monoclinic HfO2 (P21/c), Nb on Hf's site next to a vacancy of O, charge -2, spin 1/2, on the O site with 4 Hf at a mean 2.20 Å, about C1 symmetry, nucleus: Hf with 6 O at 2.01 to 2.31 Å, 3.1 Å from the atom with the most spin; DFT-HSE06 (remark: hardly checked against measurements for such a metal; the isotropic part lacks core polarization); ¹⁷⁷Hf principal hyperfine coupling constant (smallest in magnitude): -17.6 MHz; principal component of A(¹⁷⁷Hf) with the second-largest magnitude: -19.4 MHz; ¹⁷⁷Hf HFC principal value Aii (greatest in magnitude): -19.9 MHz
HfZrO₄ (HZO) (Pc, no. 7), (N_O + W_Hf) complex, polar orthorhombic phase, Hf and Zr in alternate (001) planes, charge -1, spin 1, on the O site with 2 Hf and 2 Zr at a mean 2.19 Å, about C1 symmetry, nucleus: Hf with 6 O at 2.06 to 2.24 Å and 1 N at 2.19 Å, 3.42 Å from the atom with the most spin; DFT-HSE06 (remark: hardly checked against measurements for such a metal; the isotropic part lacks core polarization); ¹⁷⁷Hf principal hyperfine coupling constant (smallest in magnitude): 12.9 MHz; principal component of A(¹⁷⁷Hf) with the second-largest magnitude: 13.4 MHz; ¹⁷⁷Hf HFC principal value Aii (greatest in magnitude): 14.7 MHz